Computed values

| formula | symmetry | system | method | remark | result |
|---|---|---|---|---|---|
| BaPdAgSb2 | P4/nmm, tetragonal | neutral antimony antisite on the silver site, 30-atom simulation cell, with respect to the elemental phases | hybrid DFT (HSE06) | doubtful: it includes the strain energy of another functional's geometry | formation energy 1.0 eV |
| Zr5Ga4 | P63/mcm, hexagonal | tantalum on the zirconium site (14-fold site), 1/20 substitution | SevenNet-0 (machine-learned potential) | - | ΔE_sub 0.4 eV |
| (100) PdAg4Sn surface | C2/m, monoclinic | 8.6 Å thick film | hybrid DFT (HSE06) | - | density of states N(E) averaged over approximately E_F ± 0.2 eV 0.201 states/eV per atom |
| CoCu5Al | I4mm | (100) surface, 3.9 Å film | SevenNet-0 (machine-learned potential) | - | surface energy σ 1.6 J/m² |